C interstitial at the asymmetric 70° (10 -6 -4 1)/(8 -6 -2 -9) grain boundary in hcp Ru, 94 sites prescreened with a machine-learned potential, this one at rank 2 from the most stable, 0.99 solute atoms per square nanometre
functional: PBEsol + Landauer transport
remark: the same calculation in r2SCAN missed its lab check on pure metals' clean boundaries
ΔRA relative to the clean boundary: -0.039 fΩ m²
AR: 0.724 fΩ m²
mean electron reflection probability for incidence from the (10 -6 -4 1) grain: 50.2 %
mean electron reflection probability for incidence from the (8 -6 -2 -9) grain: 56.2 %
Landauer conductance per unit cross-sectional area: 0.7349 ×10¹⁵ S/m²

gaseous InH(NH2), name: amidohydridoindium
functional: ωB97M-V//ωB97X-D3(BJ)
remark: a structure keeps a stray imaginary mode
energy change on structural relaxation of the cation after vertical ionization: -1.18 eV
E(anion//anion) − E(anion//neutral): -0.43 eV

amorphous In-Zn-O with In:Zn = 1:1, Zn atom (bonded to 4 O at 1.92 to 2.02 Å), pristine, quenched model 3
functional: HSE06 on r2SCAN geometries
remark: such values missed their lab check; a learned potential made the glass
C_Q(⁶⁷Zn): 22.8 MHz

MgO in Fm-3m, in tension along [110], other stresses relaxed
functional: r2SCAN meta-GGA
remark: past the first instability in r2SCAN
lateral strain ε_lat parallel to [001] at 32.5% axial extension: -8.0 %

alpha-quartz silicon(IV) oxide, As_O, M_tot = 0 μ_B at q = +1, M_tot = 1 μ_B at q = 0
functional: HSE06 hybrid DFT
remark: the spin is unsure; a lower state was found; such barriers missed their lab check, and real ones can be far lower
classical hole capture barrier at charge 0 from the configuration coordinate diagram: 0.92 eV
E_b (Marcus), hole capture, q = 0: 0.52 eV

dipalladium silicide (Pd2Si) in P-62m, freestanding 0.56-nm-diameter nanowire oriented along the [0001] direction, 6 atoms/cell, cell formula Pd4Si2
functional: r2SCAN meta-GGA
remark: partly reconstructed from the ideal cut
average bond length change upon relaxation from the ideal cut: -0.1 %
maximum internuclear distance across the wire: 3.9 Å

an isolated pair of neutral Y and Hg atoms, lowest electronic state found, spin-unrestricted
functional: scalar-relativistic r2SCAN
2M_S at R = 0.35 Å: 1
2M_S at R = 0.4 Å: 3
2M_S at R = 0.45 Å: 5
2M_S at R = 0.5 Å: 5
2M_S at R = 0.6 Å: 5
2M_S at R = 0.7 Å: 3

I-covered Ir(111) at a coverage of 11.8 I atoms/nm², starting from the clean surface, reaction 1/2 I2(g) → I(surface), in-plane supercell area: 0.76 nm2
functional: r2SCAN+rVV10
remark: this method missed its lab check; a rebuilt layer, which a real surface needn't reach
mean ΔE_rxn from zero up to this coverage: -1.08 eV
avg. reaction energy, initial coverage 7.9 nm⁻², final coverage as stated: -0.23 eV

removal of one neutral oxygen atom from PO2F⁺ in vacuum to leave POF⁺
functional: ωB97M-V//ωB97X-D3(BJ)
remark: not checked against measurements
E_diss at 0 K: 3.79 eV

amorphous Si4O5N2, one NO molecule, at one cell's lowest site, centred 2.94 Å from the nearest atom of the undisturbed glass, closest contact N to O 2.77 Å, at rest
functional: r2SCAN+rVV10
remark: a learned potential made the glass; the search can miss sites where the gas takes an electron or reacts
total Bader charge of the molecule: -0.03 e
fraction of the free-molecule spin retained on the molecule: 0.97
molecular bond length: 1.166 Å
maximum atomic displacement of the glass: 0.04 Å
glass strain energy: 0.00 eV

hydroxylated (-111) surface of monoclinic HfO2 with 2.3 terminal OH/nm² and 2.3 bridging OH/nm², band of the O-H stretch of OH bonded to two Hf (one mode per cell) at the reacting site after the step O-H* + HfCl4 → O-HfCl3* + HCl, slab model with a cell area of 1.3 nm²
functional: DFT (PBEsol)
remark: such values missed their lab check in r2SCAN+rVV10; the product may have lower forms
harmonic vibrational frequency: 3657 cm^-1

the gas-phase dissociative electron attachment e⁻ + GeHMeCl → GeHMe + Cl⁻
functional: r2SCAN-D4//ωB97X-D3(BJ)
remark: not checked against measurements
thermodynamic threshold (T = 0 K): -0.24 eV

the gas-phase dissociative electron attachment e⁻ + 1,3-C4F6 → CF2CFCCF2⁻ + F, parent molecule: hexafluoro-1,3-butadiene
functional: PBE0-D3(BJ)//ωB97X-D3(BJ)
remark: not checked against measurements
thermodynamic threshold (T = 0 K): 2.35 eV

gallium mononitride (GaN) in P6_3mc, Al substituting for Ga at a c-type threading screw dislocation (TSD), [0001] Burgers vector, [0001] line, energetically preferred core among those found, defect–defect distance along the line 10.4 Å
functional: r2SCAN meta-GGA
remark: this method missed its lab check in Si
defect–dislocation binding energy for q = 0, positive for attraction: 0.08 eV

single Cu interstitial in a-C:H with 36% H content, charge state +1, E_F at midgap, averaged over the lowest-energy site of each cell
functional: PBEsol on r2SCAN geometries
remark: not checked against measurements; the glass is a bond-switching model; the glass settled further in some cells
E_sol (ref. bulk Cu): 2.12 eV
E_sol (ref. free Cu atom): -1.95 eV

an intermediate of the gas-phase insertion HfCl4 + SiF2 → Hf(SiClF2)Cl3, singlet, with both the old and the new bonds
functional: PBE0-D3(BJ)//ωB97X-D3(BJ)
remark: not checked against measurements
ΔH(298 K) relative to separated reactants: -43.4 kJ/mol